PBEsol ΔSCF on r2SCAN+rVV10 geometries run on bare m-HfO2(001) surface, surface Hf atom (bonded to 6 O, and to N of the adsorbate; 0.6 Å below the adsorbate-free surface's top heavy atom) beside intact adsorbed HfCp(NMe2)3, coverage 0.95 per nm² (remark: its lab check passed, but had no case like this; the surface is metastable, as it has a lower form; partly dissociated, with a bond stretched by over 18%; a bond of the surface opens; less sure for a transition metal in a compound) finished: XPS chemical shift of Hf 4f7/2 from the substrate component = -0.19 eV
HSE06 run on near-interface V_As–F defect at Al2O3 on the cation-terminated In0.5Ga0.5As(001) surface, 2.0 Å into the In0.5Ga0.5As from interface 1, the upper cation-terminated (001) face of In0.5Ga0.5As against Al2O3 (remark: one site in one model) finished: M_tot (spin) for charge state +2 = 0.00 Bohr magnetons, nearest-neighbour distance of the F atom (F–Ga), q = +2 = 1.923 Å, IAO charge of the F atom, charge state +2 = -0.53 e